First-principles data

With ωB97M-V/SMD//B3LYP-D4, we obtain for the aqueous cleavage of the Ge-H bond of GeH(GeH3)2-H (a cluster model of germanium) by HF (1 further explicit water, etchant at 1 mol/L, direct path with no adduct) (remark: this method missed its lab check; the change with temperature is unreliable; ωB97M-V's barriers for Ge and SiGe are far above those from measured etch rates) a Gibbs energy of activation at 80 °C taken as the largest increase from the reactants or any preceding minimum of 167.1 kJ mol⁻¹ and a log10 of the Eyring rate constant per bond (s⁻¹) at 80 °C and 1 M etchant of -11.8.

Calculations on Pmmn Cu3Al(100) with a flat, clean surface (primitive surface cell, with the a axis shorter than b) with DFT (r2SCAN) yield a Δd<sub>12</sub> of 0.5 %.

Calculations on the reaction Al(OH)3* → Al vacancy + Al(OH)3(g) at a top Al atom (originally bonded to 3 O and 3 F) on fluorinated α-Al<sub>2</sub>O<sub>3</sub>(0001) with 15.3 F/nm² (periodic surface cell, 1.37 nm² in area) with rev-vdW-DF2//r2SCAN+rVV10 (remark: not checked against measurements) yield an energy cost of releasing the etch product from the surface into the gas phase of 4.55 eV.

With r2SCAN-D4//ωB97X-D3(BJ), we obtain for gaseous TiBr (name: titanium monobromide) a first vertical ionization energy of 7.20 eV.

With HSE06 on r2SCAN geometries (VASP), we obtain for Sb on As's site at the coherent twin boundary on (111) in boron arsenide (space group F-43m) (rotation twin boundary, defect charge 0, with respect to the same defect in the bulk) (remark: not checked against measurements) a site energy at 1.1 Å from the fault center toward the cation face (hexagonal stacking) of -0.060 eV and a relative energy of the site in a cubic-stacked layer 1.7 Å from the fault centre towards the anion-terminated face of -0.024 eV.

With r2SCAN+rVV10, we obtain for a 3-atom Cu cluster on graphene (lowest form found, unreacted with the surface) (remark: this method missed its lab check) a binding energy per atom relative to isolated adatoms (positive = bound) of 1.24 eV, a detachment energy of one atom to an isolated adatom of 1.64 eV, an energy per atom relative to the bulk metal of 2.28 eV and an E<sub>bind</sub> per atom, free-atom reference (positive = stable) of 1.86 eV.

Calculations on the Ti<sub>Nb</sub> defect in niobium (space group Im-3m) with LAK + defect scattering theory yield a residual resistivity increase per at.% of defects, dilute limit of 1.12 μΩ cm per at.%.

Calculations on a surface C atom (bonded to 3 H, and to O of the adsorbate; 1.5 Å below the adsorbate-free surface's top heavy atom) beside reacted atomic O (turned into CH3O (with CH3 from the slab, on Si)) on α-cristobalite SiO<sub>2</sub>(101) slab terminated by 2.4 Me3SiO and 2.4 OH groups per nm² of surface (coverage 0.61 × 10¹⁴ cm⁻²) with r2SCAN+rVV10 (remark: one of several forms of this termination; other products may be lower) yield a C–H bond length of 1.09 Å and a C(surface)-O(adsorbate) bond distance of 1.43 Å.

With scalar-relativistic LDA, we obtain for an isolated neutral Cr–Ir atom pair (lowest-lying state found, measured from the free-atom dissociation limit) (remark: not checked against measurements) a pair interaction energy at an interatomic distance of 0.3 Å of 10190.5 eV, a pair interaction energy at an interatomic distance of 0.35 Å of 6777.7 eV, a pair interaction energy at an interatomic distance of 0.4 Å of 4605.1 eV, a pair interaction energy at an interatomic distance of 0.45 Å of 3217.5 eV, a pair interaction energy at an interatomic distance of 0.5 Å of 2312.5 eV and a pair interaction energy at an interatomic distance of 0.6 Å of 1259.2 eV.

With HSE06-D3//r2SCAN+rVV10, we obtain for AlMe2Cl adsorbed on AlN(0001), with NH2 on three in four of the top Al atoms and NH3 on the rest (intact molecule, surface coverage 1.00 nm^-2) (remark: not checked against measurements; the slab has an unscreened polarization field) a ΔE<sub>ads</sub> relative to ½ [Al(CH3)2Cl]2(g) of -0.76 eV.

Calculations on the metathesis reaction RhCl(CO)<sub>2</sub> + BH<sub>3</sub> → RhH(CO)<sub>2</sub> + BH<sub>2</sub>Cl in the gas phase with r2SCAN-D4//ωB97X-D3(BJ) (remark: not checked against measurements) yield an enthalpy of reaction at 298 K of -7.1 kJ mol⁻¹.

Calculations on an O atom (bonded to 1 In and 2 Ga; 2.66 Å from the defect) at interstitial H (charge -1; as H on metal; nearest metals Ga at 1.6 Å, In at 2.0 Å, Ga at 2.9 Å, Ga at 3.1 Å and Ga at 3.1 Å) in InGaZnO<sub>4</sub> in a low-density amorphous state at 5.24 g/cm³ with DFT (r2SCAN) (remark: not checked against measurements; a learned potential made the glass; usually not the lowest form at this charge; without the cell's charged background, about 0.2 eV higher per unit of positive charge; with the core hole its sign may differ) yield an O 1s binding energy shift without final-state effects, relative to the O average in the defect-free film of 0.08 eV and an initial-state chemical shift of the O 1s XPS binding energy from the same atom's defect-free value of -0.15 eV.

Calculations on the band of the O-H stretch of OH bonded to Si (one mode per cell) at the reacting site before the step O-H* + SiMe3(NMe2) → O-SiMe3* + HNMe2 on Si(100)-(2×1) with coadsorbed OH and H (one pair per dimer, all OH along one edge of the dimer row) (computational cell 1.2 nm² in area) with rev-vdW-DF2 (remark: not checked against measurements) yield an IR intensity per cell with the field normal to the surface of 17 km/mol.

With ωB97M-V//ωB97X-D3(BJ), we obtain for the gas-phase dissociative electron attachment e⁻ + AsH(OMe) → As(OMe) + H⁻ (remark: not checked against measurements) a thermochemical reaction threshold ΔE(0 K) of 2.09 eV.

With optB88-vdW//rev-vdW-DF2, we obtain for the (111) surface of TiSi2 (space group Fddd) (outer planes as cut: Si/Si/Ti/Ti at depths of 0.0/0.9/1.3/2.2 Å, axes: 4.8 × 8.3 × 8.5 Å) (remark: not checked against measurements; in this method the crystal is unstable against its neighbouring phases) an E<sub>surf</sub> of 1.61 J/m².

With HSE06 on r2SCAN geometries, we obtain for an O atom (neighbours Ga at 1.84 Å (which has 4 O), Zn at 1.94 Å (4 O), Zn at 2.04 Å (4 O); 2.88 Å from the defect) at an O vacancy (charge +1; the missing O was bonded to 1 Ga and 2 Zn; nearest metals Ga at 1.7 Å, Zn at 2.0 Å, Zn at 2.3 Å, Ga at 3.2 Å and Ga at 3.5 Å) in amorphous oxide of Ga and Zn in the atomic ratio 1:2 (remark: not checked against measurements; a learned potential made the glass; this form is never the stable one in HSE06) an oxygen-17 isotropic hyperfine coupling (HFC) of -66.2 MHz, a smallest-magnitude ¹⁷O A-tensor principal component of -57.5 MHz, a principal ¹⁷O hyperfine coupling constant of intermediate magnitude of -57.7 MHz and a ¹⁷O hyperfine tensor eigenvalue of greatest magnitude of -83.5 MHz.